DD-RSH-CAM gives Co(Cd) in wurtzite CdSe (#186) a r_min(Co–Se), charge state q = 0 of 2.51 Å and an off-center displacement of Co (charge state 0) of 0.02 Å.
optB88-vdW//r2SCAN+rVV10 predicts that MoF6 adsorbed on amorphous HfO2 with 6.7 OH per nm² (1.19 nm² cell) (remark: not checked against measurements; includes a rearrangement of the surface; one patch of a glass that a learned potential made) has a non-dissociative adsorption energy (negative if bound) of -2.32 eV.